With r2SCAN+U, we obtain for VNb₃TlCl₁₁ [Pnma] an in-plane me* of 43 m_0, an electron effective mass for density of states calculations of 9.3 m_0, an effective density of states at the conduction band edge at 300 K of 7.1e+20 cm^-3, an energy difference from the first conduction band to the next with the same spin of 0.00 eV, a hole effective mass mh* of 31 m_0 and an intralayer hole effective mass of 26 m_0.